DFT results

According to DFT-r2SCAN, an O atom (bonded to 1 In and 2 Ga; 3.99 Å from the defect) at interstitial H (charge -1; as a hydroxyl; nearest metals Ga at 2.5 Å, Zn at 2.6 Å, Ga at 2.6 Å, In at 2.8 Å and Ga at 3.0 Å) in amorphous InGaZnO$_{4}$ cooled from the melt at 270 K/ps (remark: not checked against measurements; a learned potential made the glass; metals trap two of the electrons, and in HSE06 such forms are almost never as stable as charge +1; includes a lasting rearrangement of the glass; without the cell's charged background, about 0.2 eV higher per unit of positive charge; with the core hole its sign may differ) has an initial-state O 1s binding-energy shift (relative to its element's mean in the defect-free film) of 0.35 eV and an initial-state O 1s binding-energy shift (relative to the same atom without the defect) of 0.07 eV.